formula	symmetry	method	calculated E$_{gap}$ [eV]
ordered Mg$_{0.5}$Cd$_{0.5}$I$_2$	R$\bar{3}$m, no. 166	DFT-HSE06	3.34
Sc5Ir4Pd	P4/mmm	DFT-r2SCAN	0.00
YBiCu2O2Se2	P4mm	DFT-HSE06	1.40
(C$_6$H$_8$N$_2$)(C$_6$I$_2$F$_4$)	P$\bar{1}$, no. 2	DFT-HSE06	3.90
Ca$_2$Ag$_4$ZnGa$_3$	P$\bar{4}$m2, no. 115	DFT-r2SCAN	0.00
Li$_2$MgCoCl$_6$	R3, no. 146	DFT-HSE06	4.42
CaCuCrS$_3$	P2$_1$/m, no. 11	DFT-r2SCAN	0.70
Ba$_3$Sr$_3$AuZn$_2$	Imm2, no. 44	DFT-r2SCAN	0.00